First-principles data

Formula & Space group & Method & Result \\
\hline
monoclinic sodium beryllate & P2₁/c & r2SCAN & elastic constant C44 30.6 GPa; elastic constant C55 34.3 GPa; elastic constant C66 25.3 GPa; elastic constant C15 -13.5 GPa; elastic constant C25 -6.3 GPa; elastic constant C35 -8.9 GPa \\
triclinic Zn₂Cr₅(PO₄)₆ & P1̄ & r2SCAN+U & Pugh's ratio B/G 2.14; longitudinal wave speed cL 7.74 km s⁻¹; vt 4.16 km s⁻¹; average sound velocity 4.64 km s⁻¹; Debye temperature 623 K; amorphous limit of the lattice thermal conductivity 1.8 W/mK \\
monoclinic lithium bismuth cobalt oxide (Li₄BiCoO₆) & C2 & r2SCAN+U & mean Bader basin volume V_Bader of Li 3.0 Å3; mean Bader basin volume V_Bader of Bi 12.2 Å3; mean Bader basin volume V_Bader of Co 7.2 Å3; mean Bader basin volume V_Bader of O 13.5 Å3 \\
monoclinic bismuth nickel telluride (BiNi₂Te₃) & C2/m & r2SCAN+rVV10 & colour parameter L* 82; color coordinate a* -1; b* 4; CIELAB chroma 5 \\
RbLa2Br7 & Cmmm & r2SCAN+rVV10 & energy above the convex hull 97 meV/atom; cohesive energy Ec 4.13 eV/atom; density ρ 3.85 g/cc \\
tetragonal TaNb₂W intermetallic & P4/mmm & r2SCAN & C_abs/V of a small sphere in water (400–700 nm) 12 μm²/μm³; C_abs/V of a small sphere in water (700–1350 nm) 5.3 μm²/μm³ \\
hexagonal molybdenum palladium phosphide (MoPdP₂) & P6₃/mmc & r2SCAN & absorptive part of the interband relative permittivity at 3 eV 16; absorptive part of the interband relative permittivity at 5 eV 11 \\
monoclinic FeIr₂ intermetallic & Cm & r2SCAN & modulus of rigidity 145 GPa; Young modulus 373 GPa; ν 0.29; density ρ 17.9 g/cc; bulk modulus of elasticity 289 GPa; elastic anisotropy (universal index) 0.30 \\
triclinic C₈H₁₆N₄S₂ & P1̄ & r2SCAN+rVV10 & mean atomic volume 9.1 Å^3/atom \\
orthorhombic K₃Au₂ intermetallic & Immm & r2SCAN & 3p orbital population per K atom (occupied states) 6.0; EF-referenced center of mass of the occupied K 3p partial DOS -15.70 eV; 5d orbital population per Au atom (occupied states) 9.9; EF-referenced center of mass of the occupied Au 5d partial DOS -4.02 eV \\
tetragonal C₆H₄ClOTl & I4̄ & r2SCAN+rVV10 & ΔHf -0.19 eV/atom \\
rhombohedral actinium iridium telluride (Ac₂IrTe) & R3̄m & r2SCAN+rVV10 & hyperbolic spectral bandwidth Δ(ħω) 0.00 eV; average interband dielectric loss factor ε″ over the 800–2500 nm band 3.4 \\
TlCaAcCl6 & P-31c & r2SCAN+rVV10 & ΔHf -2.42 eV/atom \\
orthorhombic CoNi₂ intermetallic & Pnma & r2SCAN & electronic density of states at the Fermi level N(EF) 0.65 per eV per atom \\
triclinic rubidium barium iron bromide (RbBaFe₂Br₈) & P1̄ & r2SCAN+U+rVV10 & electronic density of states at the Fermi level N(EF) 0.63 per eV per atom \\
monoclinic Rb₂TaCl₄F₂ & C2/m & r2SCAN+rVV10 & absolute value of eQV_zz/h at the tantalum nucleus 1219 MHz; highest NQR transition frequency for Ta 261 MHz; EFG Vzz (F) 2.03 ×10²¹ V/m²; EFG asymmetry parameter η at the F site 0.22 \\